PBEsol gives AuSn2Te3 (Immm) a formation energy of -0.17 eV/atom.
PET-OMat-S (machine-learned potential) gives Fe3Au5CoNi (Pm) a formation energy of 0.15 eV/atom.
HSE06 gives Hf6CrOsRu4 (Immm) (remark: doubtful) a formation energy of -0.77 eV/atom.
PET-MAD-S 1.6 (machine-learned potential) predicts that zincblende zinc polonide has a formation energy of -0.34 eV/atom.
r2SCAN+rVV10 gives Al3Ga4N4P3 (Imm2) a formation energy of -0.61 eV/atom.
PBEsol predicts that CsKIn2O2 (Cm) has a formation energy of -1.12 eV/atom.
r²SCAN gives Ag3Cu3Sn2 (Pmmm) a formation energy of 0.13 eV/atom.
LDA gives ordered BaCaZn0.5Cd0.5 (Amm2) (remark: doubtful: it includes the strain energy of another functional's geometry) a formation energy of -0.16 eV/atom.
PBEsol predicts that TaCu5Au4 (C2/m) has a formation energy of -0.02 eV/atom.
rev-vdW-DF2 gives KAg2PCl6 (R3) a formation energy of -0.87 eV/atom.
RPA@r2SCAN predicts that Ga2CuAgO4 (P-6m2) has a formation energy of -1.50 eV/atom.
r²SCAN gives Ti3Mo5 (Im-3m) a formation energy of -0.06 eV/atom.